First-principles data

r²SCAN run on alpha-UCdO₄, (0001) in-plane biaxial strain of +4.5%, no out-of-plane cell relaxation finished: ⟨dNN⟩ = 2.178 Å, smallest first-neighbour distance of uranium = 1.962 Å, distance from uranium to the furthest atom in its first coordination sphere = 2.380 Å
G0W0+BSE run on Li₈ZrSnO₈ [Amm2] finished: ground-state direct-exciton binding energy = 1.375 eV, optical gap (lowest bright exciton) = 5.061 eV, n(589 nm) with excitonic effects = 1.754